According to r2SCAN meta-GGA, tetragonal Cu4Nb in I4/m (remark: without LO-TO splitting) has a highest zone-center phonon frequency of 248 cm⁻¹.
At the GW (G0W0@HSE06) level, trigonal O9Sr3Ti2Zr in P-3m1 (+1.2% biaxial strain in the (0001) plane) shows a calculated band gap of 4.09 eV.